Calculated properties

DFT-r2SCAN predicts that neutral H in an interstitial position (H_i) in Ag14 Au1 Zn1 (Amm2, orthorhombic) (32 atoms/cell) has a largest displacement magnitude among host-lattice atoms of 0.048 Å.
DFT-r2SCAN gives a neutral native Sc interstitial (Sc_i) in Mg1 Sc1 Se2 (P-3m1, trigonal) (36 atoms/cell) a largest displacement magnitude among host-lattice atoms of 0.741 Å.
DFT-r2SCAN gives a neutral native Te interstitial (Te_i) in Cd1 Hg1 Te4 Zn2 (Amm2, orthorhombic) (32 atoms/cell) a largest displacement magnitude among host-lattice atoms of 1.456 Å.
DFT-PBEsol predicts that a neutral Ba vacancy in Ba6AgN (R-3) (32-atom cell) has a largest displacement magnitude among host-lattice atoms of 1.386 Å.
DFT-r2SCAN predicts that a neutral native Ba interstitial (Ba_i) in Au1 Ba2 P1 (R-3m, rhombohedral) (28 atoms/cell) has a largest displacement magnitude among host-lattice atoms of 2.432 Å.
DFT-r2SCAN predicts that a neutral native Ca interstitial (Ca_i) in Ca3 La2 (R-3m, rhombohedral) (35 atoms/cell) (remark: doubtful: the result may have an error that comes from the set-up or the analysis) has a largest displacement magnitude among host-lattice atoms of 2.938 Å.
DFT-r2SCAN gives neutral H in an interstitial position (H_i) in S8 Sn2 Ti1 W1 (C2/m, monoclinic) (24 atoms/cell) a largest displacement magnitude among host-lattice atoms of 0.299 Å.
DFT-PBEsol predicts that neutral B in an interstitial position (B_i) in Rh1 Ru1 Si2 Sr2 (P-4m2, tetragonal) (24 atoms/cell) has a largest displacement magnitude among host-lattice atoms of 1.219 Å.
DFT-r2SCAN predicts that a neutral Nb vacancy in NbPd9Al2 (P4/mmm) (48-atom cell) (remark: doubtful: the cells may differ in a second way, such as a distortion that only some of them made, so their differences needn't come from the stated change) has a largest displacement magnitude among host-lattice atoms of 0.480 Å.
DFT-r2SCAN gives a neutral native Ir interstitial (Ir_i) in Ge4 Ir1 (C2/c, monoclinic) (30 atoms/cell) a largest displacement magnitude among host-lattice atoms of 0.885 Å.
DFT-r2SCAN predicts that neutral O in an interstitial position (O_i) in Bi2 In1 Sr1 (P4/mmm, tetragonal) (32 atoms/cell) has a largest displacement magnitude among host-lattice atoms of 0.561 Å.
DFT-r2SCAN gives a neutral native F interstitial (F_i) in Cs1 F6 Hg1 Rb1 (P3m1, trigonal) (27 atoms/cell) a largest displacement magnitude among host-lattice atoms of 0.585 Å.